Simulation summary

| Compound | Method | Remark | Electron Schottky barrier [eV] | Hole Schottky barrier [eV] |
|---|---|---|---|---|
| R32 Ni3Se2(10-11) on R-3m CuAlO2(01-12) | r2SCAN+rVV10 with HSE06 band edges | this method failed a lab check: a barrier's change between two metals on one substrate | 1.82 | 1.67 |